Calculations on rhombohedral Ag2Nb4O11 in #161 with r²SCAN shifted to the HSE06 gap yield an onset of direct absorption at 1 per μm of 3.88 eV, a calculated onset above band gap of 0.05 eV, an onset of direct absorption at 10 per μm of 4.00 eV, a direct absorption at 589 nm of 0.00 per μm and an efficiency of an ideal solar cell 0.5 μm thick by direct absorption of 0.1 %.
With r²SCAN+rVV10 shifted to the HSE06 gap, we obtain for orthorhombic CH5BN2S in #62 an onset of direct absorption at 1 per μm of 5.46 eV, a calculated onset above band gap of 0.43 eV, an onset of direct absorption at 10 per μm of 5.68 eV, a direct absorption at 589 nm of 0.00 per μm and an efficiency of an ideal solar cell 0.5 μm thick by direct absorption of 0.0 %.
With r²SCAN+rVV10 shifted to the HSE06 gap, we obtain for triclinic C4H6CdClN2O4P in #2 an onset of direct absorption at 1 per μm of 4.26 eV, a calculated onset above band gap of 0.04 eV, an onset of direct absorption at 10 per μm of 4.42 eV, a direct absorption at 589 nm of 0.00 per μm and an efficiency of an ideal solar cell 0.5 μm thick by direct absorption of 0.0 %.
With r²SCAN+rVV10 shifted to the HSE06 gap, we obtain for triclinic C12H12Br2CuN2O3 in #2 an onset of direct absorption at 1 per μm of 3.84 eV, a calculated onset above band gap of 0.05 eV, an onset of direct absorption at 10 per μm of 4.98 eV, a direct absorption at 589 nm of 0.00 per μm and an efficiency of an ideal solar cell 0.5 μm thick by direct absorption of 0.1 %.
With r²SCAN shifted to the HSE06 gap, we obtain for monoclinic AgBaF6Zn in #5 an onset of direct absorption at 1 per μm of 2.94 eV, a calculated onset above band gap of 0.05 eV, an onset of direct absorption at 10 per μm of 3.74 eV, a direct absorption at 589 nm of 0.00 per μm and an efficiency of an ideal solar cell 0.5 μm thick by direct absorption of 2.5 %.
With r²SCAN+rVV10 shifted to the HSE06 gap, we obtain for monoclinic Br8K2Sn3 in #12 an onset of direct absorption at 1 per μm of 3.50 eV, a calculated onset above band gap of 0.28 eV, an onset of direct absorption at 10 per μm of 3.79 eV, a direct absorption at 589 nm of 0.00 per μm and an efficiency of an ideal solar cell 0.5 μm thick by direct absorption of 1.3 %.
Calculations on monoclinic Ba2Br2CN2 in #12 with r²SCAN+rVV10 shifted to the HSE06 gap yield an onset of direct absorption at 1 per μm of 5.25 eV, a calculated onset above band gap of 0.20 eV, an onset of direct absorption at 10 per μm of 5.36 eV, a direct absorption at 589 nm of 0.00 per μm and an efficiency of an ideal solar cell 0.5 μm thick by direct absorption of 0.0 %.
Calculations on monoclinic GdLi4O6Sb in #5 with r²SCAN shifted to the HSE06 gap yield an onset of direct absorption at 1 per μm of 5.12 eV, a calculated onset above band gap of 0.21 eV, an onset of direct absorption at 10 per μm of 5.93 eV, a direct absorption at 589 nm of 0.00 per μm and an efficiency of an ideal solar cell 0.5 μm thick by direct absorption of 0.0 %.